We ran DFT (PBEsol) on HgFeC4N4S4 (space group I-4) and found that its lattice constant a is 11.08 Å and its lattice constant c is 4.720 Å.
When Ni3AgCu2Sn2 (space group P-4m2) is calculated with DFT (PBEsol), the density of states within about 0.4 eV of the Fermi level is 0.514 states/eV per atom.
When LaPd4Sn2(101) (space group I4/mcm) (8.8-Å-thick slab) is calculated with DFT (PBEsol), the work function is 4.1 eV.
We ran vdW-DF2 on Ti3Co2Ni (space group C2/c) and found that its density of states within about 0.4 eV of the Fermi level is 0.813 states/eV per atom.
We ran AM05 on PZT 50/50 (space group Cm) and found that its theoretical widest gap near the Fermi level is 2.845 eV and its theoretical gap between filled and empty levels is 2.845 eV.
We ran PET-OMat-S (machine-learned potential) on Br on the Se site (Br_Se) in 1T-vanadium diselenide (1/18 substitution) (remark: doubtful: it includes the strain energy of another functional's geometry) and found that its substitution energy is -0.6 eV.
When the (11-20) surface of ZnWN2 (space group P63/mmc) (7.2 Å film) is calculated with DFT-LDA (remark: doubtful: it includes the strain energy of another functional's geometry), the surface energy is 3.3 J/m2.
When CrSeI (space group Pmmn) is calculated with HLE17, the largest spin moment on one atom is 3.605 μB.
When TaNb3SeS11 (space group Pm) is calculated with rev-vdW-DF2, the volume is 19 Å³/atom.
We ran MS0 on a neutral Cu-on-Al antisite (CuAl) (site 1 of 5) in TiCuAl5 (space group R3m) (28-atom cell, μ_i = μ_i(pure element)) (remark: doubtful: it includes the strain energy of another functional's geometry) and found that its formation energy is -0.2 eV.
We ran TM on a neutral Ta vacancy defect (VTa) in MgTaRuCo (space group F-43m) (32-atom cell, μ_i = μ_i(pure element)) (remark: doubtful: it includes the strain energy of another functional's geometry) and found that its formation energy is 5.0 eV.
When a neutral Mg vacancy defect (VMg) (site 1 of 3) in Mg9LaY2 (space group C2/m) (36-atom cell, μ_i = μ_i(pure element)) is calculated with PET-OMat-S (machine-learned potential), the formation energy is 1.2 eV.
We ran DFT (PBEsol) on Ag substituting for Hg in RbNaHg2Br6 (space group R-3) (1 in 8) and found that its lattice constant a is 7.096 Å, its lattice constant c is 24.85 Å, its mean distance from the doped site to its 6 nearest neighbours is 2.737 Å and its change in volume per atom is -0.542 %.
We ran DFT-LDA on Sc3CuAg2Se6 (space group P-31m) (remark: doubtful: it includes the strain energy of another functional's geometry) and found that its formation energy is -1.1 eV/atom.
When the (10-10) surface of V2ZnN (space group P63/mmc) (7.4 Å film) is calculated with HISS (remark: doubtful: it includes the strain energy of another functional's geometry), the surface energy is 2.7 J/m2.
When Ru on the Al site (RuAl) in 2H-cuprous aluminate (space group P6_3/mmc) (x_Ru = 5.56%) is calculated with PBE0-1/3, the theoretical gap between filled and empty levels is 4.027 eV, the net spin moment of the cell is 1 μB and the largest spin moment on one atom is 0.740 μB.